First-principles data

With r²SCAN ΔSCF on r²SCAN+rVV10 geometries, we obtain for a Br atom (in Br3Ti; bonded to Ti, and to 3 Ru of the surface) of reacted TiBr4 (split into Br3Ti (on O and Ru) and Br (on Ru)) on Ru(0001), with a quarter layer of O in hcp hollows (2×2) (coverage 0.99 per nm²) (remark: not checked against measurements; other products may be lower) a Br 3d5/2 BE shift (after adding the work function of the surface without adsorbates, reference: Br attached to Ti in TiBr₄ vapor) of -1.43 eV, a Br 3d5/2 BE shift, initial-state part (adsorbate-free surface WF added, reference: Br bonded to Ti in gas-phase TiBr₄) of 1.18 eV and a Br 3d5/2 BE shift due to final-state effects, referenced to Br bound to Ti in TiBr₄ vapor (WF of the adsorbate-free surface added to the BE) of -2.61 eV.